Calculated properties

r2SCAN+rVV10 predicts that one Kr atom in ZrO<sub>2</sub> in non-crystalline form (lowest-energy interstitial site of one cell, centre 1.62 Å from the nearest pristine host atom, shortest contact with the host Kr···O 2.70 Å, static configuration) (remark: a learned potential made the glass; bonds of the glass change) has a highest harmonic vibrational wavenumber of the guest in the rigid glass of 200 cm-1, a 2nd highest guest harmonic frequency in the frozen-host approximation of 120 cm-1 and a 3rd highest harmonic eigenfrequency of the guest with the glass immobilised of 110 cm-1.
PBE0-D3(BJ)//ωB97X-D3(BJ) gives the reaction YCl<sub>2</sub>(NCO)(g) → YCl(NCO)(g) + Cl(g) (remark: not checked against measurements) a bond dissociation energy (BDE) at 0 K of 5.23 eV.
DFT (PBEsol) gives substitutional Al on the Ga site in IGZO (ZnInGaO<sub>4</sub>) (space group R3m) (ordered approximant, zero net defect charge) an Al-O bond length (3 nearest O atoms) of 1.85 Å, an Al–O bond-stretching force constant (3 nearest O neighbours) of 6.9 eV/Å², an interatomic distance r between Al and its 4th–5th closest O atoms of 1.91 Å and a radial spring constant between aluminum and the 4th to 5th closest oxygen atoms of 4.0 eV/Å².
ωB97M-V/C-PCM//B3LYP-D4 with no outer waters and a literature proton hydration energy predicts that the ionization of C<sub>3</sub>H<sub>5</sub>O<sub>3</sub>⁻ to its conjugate base C<sub>3</sub>H<sub>4</sub>O<sub>3</sub>²⁻ and H⁺ in aqueous solution (ligand, in any protonation state: L-lactate) (remark: the same calculation in ωB97M-V/SMD missed its lab check) has a pKa value at 25 °C of 33.6.
a collision-limit estimate on r2SCAN-D4//PBE0-D3(BJ) gives the gas-phase reaction InMe(OH)2 → InMe(OH) + OH (remark: not checked against measurements) an upper bound on log10(k∞/s⁻¹) at 200 °C of -20.6, an upper bound on log10(k∞/s⁻¹) at 300 °C of -13.9 and an upper bound on log10(k∞/s⁻¹) at 400 °C of -9.1.
rev-vdW-DF2//r2SCAN+rVV10 gives the reaction Hf-O-H* + LaCp3 → Hf-O-La(C5H5)2* + CpH (next cycle's ligand exchange; following O-H* + HfCl4 → O-HfCl3* + HCl and then O-HfCl3* + H2O → O-HfCl2(OH)* + HCl and then O-HfCl2(OH)* + H2O → O-HfCl(OH)2* + HCl and then O-HfCl(OH)2* + H2O → O-Hf(OH)3* + HCl; the grafted Hf is bonded to one O and one OH of the surface) on hydroxylated α-cristobalite SiO<sub>2</sub>(101) with 4.9 single silanols per nm² (in-plane supercell area 1.63 nm²) (remark: r2SCAN+rVV10 missed its lab check on barriers) a barrier height referenced to the adsorbed state of 0.59 eV, an apparent barrier referenced to separated reactants of -0.69 eV, an activation energy of the reverse reaction starting from the adsorbed products of 0.54 eV and an overall kinetic barrier for reaction and desorption (largest cumulative climb between any state and a later one) of 1.01 eV.
scalar-relativistic LDA gives an isolated system of one neutral calcium atom and one neutral arsenic atom (lowest-energy electronic solution found, classical scattering integral over the repulsive part of the pair potential, energy as E<sub>CM</sub>) (remark: not checked against measurements) a transport cross section at 100 eV of 3.85 Å², a transport cross section at 300 eV of 2.28 Å², a transport cross section at 1000 eV of 1.12 Å² and a transport cross section at 3000 eV of 0.555 Å².
DFT (r2SCAN) predicts that a single F-for-O substitution in an amorphous oxide with cation composition In:Ga:Zn = 1:4:1 (charge -1, as a fluoride ion, with two electrons trapped near it, with F bonded to Ga at 1.92 Å, Ga at 2.01 Å) (remark: a learned potential made the glass; in a larger cell the conduction band may take its electrons) has a highest harmonic vibrational frequency of the defect atoms (host fixed) of 432 cm-1 and a Bader charge on that F atom of -0.81 e.